Simulation summary

When the (110) half-Heusler YbPdBi surface (slab thickness = 11.7 Å) is calculated with hybrid DFT (HSE06) (remark: doubtful: it includes the strain energy of another functional's geometry), the surface energy is 0.73 J/m². We ran rev-vdW-DF2 on the (111) WMo surface (space group Fd$\bar{3}$m) (slab thickness = 14.5 Å) (remark: doubtful: it includes the strain energy of another functional's geometry) and found that its surface energy is 3.70 J/m².